Calculated properties

crystal	space group	theory	remark	result
Au3Ag2Sn	R32, no. 155	PET-OMat-S (machine-learned potential)	-	C44 24.31 GPa; ν_VRH 0.407; longitudinal sound speed in the polycrystalline material 2.981 km/s; polycrystalline transverse sound velocity 1.178 km/s; θ_D from the mean sound velocity 149.4 K
BaZn2Ni	R3m	PET-OMat-S (machine-learned potential)	-	C44 7.69 GPa; ν_VRH 0.333
ZnAc2O4	I4/mmm, no. 139	MACE-MPA-0 (machine-learned potential)	-	C44 52.20 GPa; ν_VRH 0.304; longitudinal sound speed in the polycrystalline material 4.713 km/s; polycrystalline transverse sound velocity 2.502 km/s; θ_D from the mean sound velocity 336.7 K
MgZr6Al	P4/mmm, no. 123	EAM (force field)	-	C44 45.74 GPa; ν_VRH 0.370; longitudinal sound speed in the polycrystalline material 4.861 km/s; polycrystalline transverse sound velocity 2.207 km/s; θ_D from the mean sound velocity 262.6 K
Al3P2As	P-4m2, no. 115	PET-OMat-S (machine-learned potential)	-	C44 56.38 GPa; ν_VRH 0.260; Vickers hardness (empirical model) 6.645 GPa; longitudinal sound speed in the polycrystalline material 6.987 km/s; polycrystalline transverse sound velocity 3.982 km/s; θ_D from the mean sound velocity 472.2 K
GaCuO2	C2/m	DFT (PBEsol)	doubtful: it relaxed to a cell whose proportions differ from the given one's by over 8%	C44 29.87 GPa; highest Γ-point phonon frequency of the simulation cell 705.3 cm-1; ν_VRH 0.336; longitudinal sound speed in the polycrystalline material 6.300 km/s; polycrystalline transverse sound velocity 3.130 km/s; θ_D from the mean sound velocity 471.0 K
In2Al2AsSb3	P-4m2, no. 115	PET-OMAD-S (machine-learned potential)	-	C44 32.91 GPa; ν_VRH 0.282; Vickers hardness (empirical model) 3.828 GPa; longitudinal sound speed in the polycrystalline material 4.094 km/s; polycrystalline transverse sound velocity 2.257 km/s; θ_D from the mean sound velocity 240.5 K
PtCuIn4	I422	DFT (PBEsol)	-	C44 17.54 GPa; unscreened plasma energy averaged over polarisation directions 6.873 eV; intraband plasma energy for polarisation parallel to the basal plane 7.014 eV; ħω_p,c 6.581 eV; orientation-averaged ρλ product 10.30 10⁻¹⁶ Ω m²; (ρλ)_ab 10.26 10⁻¹⁶ Ω m²
NiAuTe	F-43m, no. 216	vdW-DF3-opt1	-	C44 8.99 GPa; ν_VRH 0.452; longitudinal sound speed in the polycrystalline material 3.413 km/s; polycrystalline transverse sound velocity 1.014 km/s; θ_D from the mean sound velocity 129.0 K
NaScPb2O6	R3, no. 146	MACE-MPA-0 (machine-learned potential)	-	C44 47.08 GPa; ν_VRH 0.285; longitudinal sound speed in the polycrystalline material 4.790 km/s; polycrystalline transverse sound velocity 2.628 km/s; θ_D from the mean sound velocity 362.9 K
CdIn4Sb4S	R3m, no. 160	PET-OMat-S (machine-learned potential)	-	C44 13.72 GPa; ν_VRH 0.323; longitudinal sound speed in the polycrystalline material 3.394 km/s; polycrystalline transverse sound velocity 1.736 km/s; θ_D from the mean sound velocity 177.5 K
ScYAuAg	F-43m	DFT (PBEsol)	-	C44 26.62 GPa; ν_VRH 0.377; longitudinal sound speed in the polycrystalline material 3.826 km/s; polycrystalline transverse sound velocity 1.702 km/s; θ_D from the mean sound velocity 207.7 K
Cs2KAlH6	Fm-3m	DFT-LDA	-	C44 18.60 GPa; ν_VRH 0.213; longitudinal sound speed in the polycrystalline material 3.911 km/s; polycrystalline transverse sound velocity 2.363 km/s; θ_D from the mean sound velocity 310.9 K
LaScNi2Al2	P-3m1	MACE-MPA-0 (machine-learned potential)	-	C44 22.68 GPa; ν_VRH 0.295
SrCaAuP	F-43m, no. 216	BEEF-vdW	-	C44 12.55 GPa; ν_VRH 0.288; longitudinal sound speed in the polycrystalline material 3.594 km/s; polycrystalline transverse sound velocity 1.959 km/s; θ_D from the mean sound velocity 220.9 K
Li2MgZnN2	R3m, no. 160	PET-OMat-S (machine-learned potential)	-	C44 97.26 GPa; ν_VRH 0.199; longitudinal sound speed in the polycrystalline material 7.697 km/s; polycrystalline transverse sound velocity 4.718 km/s; θ_D from the mean sound velocity 715.0 K